{"compound": "Y4CoNi3Sn2", "space_group": "Cm", "system": "-1.5% biaxial strain in the (010) plane", "method": "PBEsol", "density of states within about 0.2 eV of the Fermi level [states/eV per atom]": 0.681, "energy relative to the unstrained cell [meV/atom]": 4.021, "mean in-plane stress, positive in tension [GPa]": -2.209}
{"compound": "Tl2AgSb", "space_group": "Amm2, #38", "method": "r2SCAN", "volume [Å³/atom]": 29.2}
{"compound": "Ni7Ir", "space_group": "P4/mmm, #123", "method": "MGGAC", "density of states within about 0.2 eV of the Fermi level [states/eV per atom]": 1.185, "spin polarisation near the Fermi level [%]": -62.53, "largest spin moment on one atom [μB]": 0.818}
{"compound": "LaCaPO", "space_group": "R-3m, #166", "method": "WC", "remark": "doubtful: it includes the strain energy of another functional's geometry", "formation energy [eV/atom]": -2.18}
{"compound": "FeMn2Te4", "space_group": "C2/m, #12", "method": "PBEsol", "volume [Å³/atom]": 20.8}
{"compound": "B2AsBi", "space_group": "R3m, #160", "system": "lattice fixed to that of B2AsSb", "method": "r2SCAN", "bulk modulus [GPa]": 139}
{"compound": "Ni3Cd", "space_group": "Pmm2, #25", "method": "r2SCAN", "remark": "doubtful", "formation energy [eV/atom]": 0.20}
{"compound": "LaNbVSi2C", "space_group": "P4/mmm, #123", "system": "under an applied pressure of 10 GPa", "method": "PBEsol", "lattice constant a [Å]": 4.098, "lattice constant c [Å]": 21.91, "density [g/cm³]": 6.335, "mean distance to the nearest neighbour [Å]": 2.258, "shortest distance from C to its first shell of neighbours [Å]": 2.049, "longest distance from C to its first shell of neighbours [Å]": 2.059}
{"compound": "TaW5Mo4", "space_group": "P4/mmm", "system": "+1.5% biaxial strain in the (001) plane", "method": "LDA", "remark": "doubtful", "density of states within about 0.2 eV of the Fermi level [states/eV per atom]": 0.571}
{"compound": "CoNi5", "space_group": "P-62m, #189", "system": "(0001) in-plane biaxial strain of +2%", "method": "r2SCAN", "volume [Å³/atom]": 10.8}
{"compound": "V4ZnC2As", "space_group": "P-6m2", "system": "-0.75% uniaxial strain along [11-20]", "method": "HSE06", "density of states within about 0.2 eV of the Fermi level [states/eV per atom]": 0.364, "energy relative to the unstrained cell [meV/atom]": 0.626, "uniaxial stress, positive in tension [GPa]": -2.431}
{"compound": "MgRuIn", "space_group": "Amm2, #38", "system": "(001) in-plane biaxial strain of -2.4%", "method": "OFR2", "theoretical band gap [eV]": 0.00}